Computed values

| Crystal | Space group | Case | Theory | Result |
|---|---|---|---|---|
| PbZrO3 | Amm2 | +1% (001) biaxial strain | DFT (PBE) | electron effective mass 0.36 mₑ |
| YSc2InN4 | P2/m | [001] axis strained uniaxially by -1% | DFT (PBE) | average volume per atom 12.7 Å³ per atom |